DFT results

[LDA on r2SCAN+rVV10 geometries] short-circuited Pt/o-Hf0.5Zr0.5O2/Pt heterostructure (polar Pca2_1 phase, all layers (111)-oriented), 6 cation planes thick, ordered alloy, fcc Pt strained to fit the film, abrupt single-domain model, polarization counted from cubic fluorite, with 1/2 O added for each outermost cation at its top interface, polarized toward the top interface (remark: the same calculation in HSE06 missed its lab check; an electrode reconstructed; the film became distorted at an interface): n-type Schottky barrier with polarisation pointing away from the interface = 2.27 eV, φBn at the interface where P points from the film into the electrode = 3.11 eV, Schottky barrier for holes ΦBp (P away from the contact) = 1.75 eV, hole barrier height for polarization directed toward the interface = 0.90 eV